{"formula": "Ca2LuSbO6", "sg": "R-3", "xc": "DFT-HSE06", "theoretical max. energy gap near E_F [eV]": 5.570, "theoretical E_LUMO − E_HOMO [eV]": 5.570}
{"formula": "barium yttrium oxide", "sg": "Cmcm, no. 63", "case": "V_O^{0} defect (next to 3 Y), supercell size: 28 atoms", "xc": "DFT-PBEsol", "theoretical max. energy gap near E_F [eV]": 2.724, "theoretical E_LUMO − E_HOMO [eV]": 0.000}
{"formula": "KFeMo2O8", "sg": "P-3, no. 147", "case": "Fe_Mo^{0} defect, supercell size: 36 atoms", "xc": "SCAN+rVV10", "theoretical max. energy gap near E_F [eV]": 1.151, "theoretical E_LUMO − E_HOMO [eV]": 1.151}
{"formula": "SnGe2N4", "sg": "I-42d, no. 122", "case": "Sn_Ge^{0} defect, supercell size: 28 atoms", "xc": "DFT-HSE06", "theoretical max. energy gap near E_F [eV]": 2.478, "theoretical E_LUMO − E_HOMO [eV]": 2.478}